Computed values

[r2SCAN on HSE06 geometries] alpha-quartz GeO2 (space group P3_121), H interstitial (H_i), charge 0, spin 1/2, about C1 symmetry, nucleus: O with 2 Ge at 1.74 to 1.76 Å, 3.17 Å from the atom with the most spin (remark: this charge is never the stable one; in a test radical the isotropic part was over 25% off the all-electron value): isotropic hyperfine parameter a for ¹⁷O = -23.7 MHz, ¹⁷O anisotropic hfi parameter (A∥ − a)/2 = -1.07 MHz
[r²SCAN] GaSb (space group F-43m), Fe substituting for Ga at the (110) antiphase boundary, charge 0: m_Fe at the fault-plane nearest site = 3.60 Bohr magnetons, magnetic moment of Fe far from the fault = 3.59 Bohr magnetons
[r2SCAN with HSE06 band edges] monoclinic ZrO2, Pt-for-Zr substitution (Pt_Zr), with the pure elements as reservoirs (remark: not checked against measurements): midgap formation energy = 10.50 eV, stable charge state q at midgap EF = 0.00 e
[r2SCAN-D4//ωB97X-D3(BJ)] reaction HfCl3(NH2)(g) + e⁻ → HfCl2(NH2)⁺(g) + Cl(g) + 2e⁻ (remark: not checked against measurements): Eth (thermochemical, 0 K) = 12.38 eV
[r2SCAN-D4/SMD//B3LYP-D4 with 12 explicit outer waters] H⁺ dissociation from aqueous [NbOF4(H2O)]⁻ to form [NbOF4(OH)]²⁻ (remark: the same calculation in ωB97M-V/SMD missed its lab check; the method's mean absolute error on like measurements is 2.6 log units): dissociation constant (pKa, 25 °C) = 4.6
[B2GP-PLYP-D3(BJ)//ωB97X-D3(BJ)] NH2⁺ + IrCl + 2e⁻ fragmentation channel of gas-phase IrCl(NH2) under electron impact (remark: not checked against measurements; a ground state's spin is unsure; spin-contaminated): Eth (thermochemical, 0 K) = 14.50 eV
[PBEsol] Y/F co-doped BaTiO3 perovskite (1 Y replacing Ti and 1 F replacing O per 8 f.u.), lowest arrangement found, stress-free, space group P1, pseudocubic axes a ≤ b ≤ c, single domain at 0 K and fixed strain (remark: the same calculation in r2SCAN+rVV10 missed its lab check; the cell is polar, so this may be a frozen ferroelectric's response): smallest principal value of the zero-frequency dielectric tensor = 30.6, intermediate principal value of the static permittivity tensor = 32.0, largest principal zero-frequency dielectric constant = 40.4
[transition-state theory on r2SCAN+rVV10] clean Si(001)-2×1, with its top layer of Ge, reaction PH3(g) → PH2* + H* (dissociative adsorption) at the two atoms of one dimer (bare Ge and bare Ge), 2.36 nm² cell (remark: this method missed its lab check on barriers): decadic logarithm of the rate per available site in 1/s, from the gas phase over the barrier, at 1 Torr and 400 °C = 3.4, decadic logarithm of the rate per available site in 1/s, from the gas phase over the barrier, at 1 Torr and 600 °C = 3.2, decadic logarithm of the rate per available site in 1/s, from the gas phase over the barrier, at 1 Torr and 800 °C = 3.1, decadic logarithm of the rate per available site in 1/s, from the gas phase over the barrier, at 1 Torr and 1000 °C = 3.1, log10(k/s⁻¹) from the adsorbed state at 400 °C = 6.2, log10(k/s⁻¹) from the adsorbed state at 600 °C = 7.6
[rev-vdW-DF2] adsorbed CN on Al/Sc-terminated Al3Sc(111) (remark: the surface itself rearranges): shortest C–Al bond length between adsorbate and surface = 2.00 Å, shortest C–Sc bond length between adsorbate and surface = 2.21 Å, shortest N–Al bond length between adsorbate and surface = 1.95 Å, shortest N–Sc bond length between adsorbate and surface = 2.17 Å, adsorbate C–N bond length = 1.39 Å
[r²SCAN] Cu (space group Fm-3m), Ar interstitial (Ar_i), most stable site, Ar takes a site of Cu and pushes that atom out, Ar next to 13 Cu, host Cu displaced off the lattice sites: closest Ar-Cu contact = 2.67 Å, Ar offset from the closest perfect-lattice Cu position (a vacancy) = 0.00 Å
[PBEsol (partly with r2SCAN force constants) + T-matrix and Boltzmann transport] wurtzite GaN, Mn-for-Ga substitution (Mn_Ga), charge -1, 5 unpaired electrons, no free-carrier scattering, 1e20 defects/cm³, averaged over directions (remark: the same calculation in r2SCAN missed its lab check on dopants that give free carriers; leaves out scattering by the defect's spin or reorientation): κ_lat at 300 K with the defects modeled as pure mass disorder = 206 W m-1 K-1
[ωB97M-V/C-PCM//B3LYP-D4 with no outer waters] the aqueous equilibrium [FeCl(H2O)5]⁺ + Cl⁻ ⇌ [FeCl2(H2O)4] + H2O (remark: the same calculation in ωB97M-V/SMD missed its lab check): log10 of the association constant at 25 °C = 3.6
[r2SCAN + transition-state theory with a kT/h prefactor] V_O near the interface of m-HfO2 (001) over amorphous SiO2, 1.5 Å into the monoclinic HfO2 from interface 1, total charge +2, reaction: H in the O vacancy + H on a nearby anion → the vacancy + H2 (remark: one path at one site in one model; not checked against measurements): log10 of the ZPE-corrected forward rate constant in s⁻¹ at 125 °C = -5.5, log10 of the ZPE-corrected forward rate constant in s⁻¹ at 400 °C = 2.2, log10 kr (s⁻¹, ZPE-corrected, T = 125 °C) = 10.5, log10 kr (s⁻¹, ZPE-corrected, T = 400 °C) = 11.7
[LDA] perovskite BaZrO3 with 2 Ca for Ba in 8 formula units, one quasi-random cell, stress-free, space group Pmm2, pseudocubic axes a ≤ b ≤ c (remark: the same calculation in PBEsol on the r2SCAN+rVV10 structure missed its lab check): electronic contribution to the permittivity along a = 4.87, ion-clamped dielectric constant along b = 4.86, ε∞ along c = 4.93
[ωB97M-V//r2SCAN+rVV10] fluorinated m-HfO2(-111) with 18.3 F/nm², reaction HfBr2* + F* + SiBr4(g) → HfBr3* + SiFBr3(g) at a top Hf atom (originally bonded to already come out onto the surface, 6.3 Å from its site, and has 6 F), in a rebuilt form of the surface, 1.31 nm² cell (remark: not checked against measurements; the surface has many rebuilt forms, and lower ones may exist; the surface is metastable, as it has a lower form): ligand-uptake reaction energy = -0.27 eV
[HSE06 on r2SCAN geometries] In-Ga-Zn oxide (amorphous, 3:1:1 metal atomic ratio), Ga atom (bonded to 4 O; to 5 O without the defect; 2.96 Å from the defect) at interstitial H (charge +1; as a hydroxyl; nearest metals Ga at 2.4 Å, Zn at 2.7 Å, Zn at 2.8 Å, Zn at 2.9 Å and Ga at 3.0 Å) (remark: such values missed their lab check; a learned potential made the glass): ⁷¹Ga NMR quadrupolar coupling parameter C_Q = 25.9 MHz